DFT results

amorphous SiO<sub>2</sub> with 4.1 OH/nm², reaction OH* + benzotriazole → C6H4N3* + H2O, 1.45 nm² surface unit cell by optB88-vdW//r²SCAN+rVV10 (remark: not checked against measurements; one patch of a glass that a learned potential made; the slab has a lower form) -> reaction energy (from the separated reactants to the adsorbed products) -0.62 eV, reaction energy (from the separated reactants to the separated products) -0.02 eV, desorption energy of the gaseous product 0.60 eV
CH<sub>3</sub>OH* dissociation into CH<sub>3</sub>* and OH* on Br-precovered Mo(110) (6.2 Br/nm²), 1.12 nm² surface supercell by optB88-vdW//rev-vdW-DF2 (remark: not checked against measurements) -> reaction energy (each species adsorbed separately) -1.34 eV
Ru (0001), bare, reaction HfCp(NMe2)3 → Hf(C5H5)(NMe2)2* + NMe2* (HfCp(NMe2)3 = (cyclopentadienyl)tris(dimethylamido)hafnium) at a full inhibitor layer of ethanol (bound by EtOH → C2H5O* + ½ H2; 5.7 per nm²), less one molecule per cell,, 1.57 nm² surface unit cell by r²SCAN+rVV10 (remark: not checked against measurements; a product has no bond to the surface, and might desorb; the inhibitors move aside, over an unknown barrier) -> reaction energy (from the separated reactants to the adsorbed products) -1.05 eV
amorphous Si<sub>3</sub>N<sub>4</sub> film surface with NH<sub>2</sub> and NH site densities of 4.3 and 4.3 nm⁻², respectively, reaction N-H* + MoO2Cl2 → N-MoO2Cl* + HCl at a full inhibitor layer of benzoic acid (bound by PhCOOH + NH2* → C7H5O2* + NH3; 4.3 per nm²), 1.16 nm² surface unit cell by rev-vdW-DF2//r²SCAN+rVV10 (remark: not checked against measurements; its edge-sharing tetrahedra may be unusually reactive; one patch of a glass that a learned potential made; the slab has a lower form) -> reaction energy (from the separated reactants to the separated products) 1.73 eV